Zr3GeO8 (I-42m), Co substituting for Ge, 1 in 4 by r²SCAN+rVV10 → substitution energy E_sub 3.71 eV
chalcopyrite ZnGeP2, substitutional Pt impurity at the Ge site (PtGe), 1/8 substitution by r2SCAN → substitution energy E_sub 0.90 eV
SrLaAsSe (R3m, #160), substitutional Bi impurity at the Se site (BiSe), 1/7 substitution by PET-OMat-S (machine-learned potential) → substitution energy E_sub 3.17 eV
RaPdO3 (radium palladium oxide) (P6_3mc, #186), substitutional Co impurity at the Pd site (CoPd), 1/6 substitution by r2SCAN (remark: doubtful) → substitution energy E_sub -0.76 eV
ordered Mg0.5Cd0.5Se (P-4m2, #115), substitutional As impurity at the Se site (AsSe), 1/16 substitution by rMS-RPBEl (remark: doubtful: it includes the strain energy of another functional's geometry) → substitution energy E_sub 2.48 eV
ordered ZnSe0.375Te0.625 (P3m1, #156), substitutional Sb impurity at the Te site (SbTe) (site 5 of 5), 1/15 substitution by r²SCAN+rVV10 (remark: doubtful: it includes the strain energy of another functional's geometry) → substitution energy E_sub 1.67 eV
intermetallic SrAu2ZnSn (I-4m2, #119), substitutional Cu impurity at the Zn site (CuZn), 1/5 substitution by LDA (remark: doubtful: it includes the strain energy of another functional's geometry) → substitution energy E_sub 0.44 eV
orthorhombic Cu2ZnSiS4, substitutional Te impurity at the Zn site (TeZn), 1/4 substitution by mBEEF (remark: doubtful: it includes the strain energy of another functional's geometry) → substitution energy E_sub 3.52 eV
YScN2 (P2/m), O substituting for N (site 2 of 4), 1 in 12 by N12 (remark: doubtful: it includes the strain energy of another functional's geometry) → substitution energy E_sub -3.55 eV
intermetallic AgCuSn (F-43m, #216), substitutional Pb impurity at the Ag site (PbAg), 1/8 substitution by r2SCAN → substitution energy E_sub 0.14 eV
HfZr2S4Se2 (P3m1, #156), substitutional La impurity at the Hf site (LaHf), 1/4 substitution by PET-OMat-S+D3(BJ) (machine-learned potential) → substitution energy E_sub 0.87 eV
stannite-type Cu2ZnGeSe4, substitutional Ti impurity at the Ge site (TiGe), 1/4 substitution by HSE06 (remark: doubtful: it includes the strain energy of another functional's geometry) → substitution energy E_sub -2.00 eV